{"formula": "a-InGaZnO₄", "case": "O atom (bonded to 1 In, 1 Ga and 1 Zn; 3.18 Å from the defect) at an O vacancy (charge 0; the missing O was bonded to 3 In and 1 Zn; nearest metals In at 1.3 Å, In at 2.1 Å, Zn at 2.2 Å, In at 2.9 Å and Ga at 3.0 Å)", "xc": "DFT (r2SCAN)", "remark": "such values missed their lab check; a learned potential made the glass", "oxygen-17 quadrupolar coupling C_Q [MHz]": 4.76, "η (EFG)": 0.39}